First-principles data

According to r2SCAN+rVV10, Lu2Y2C3 in Cmmm has a formation energy of -0.40 eV/atom.
According to r2SCAN, Li23Zr12N23 in P31m has a formation energy of -1.28 eV/atom.
At the r2SCAN+rVV10 level, AgAuIn2Te4 in #121 shows a formation energy of -0.28 eV/atom.
According to r2SCAN, NbVC2 in #194 has a formation energy of -0.51 eV/atom.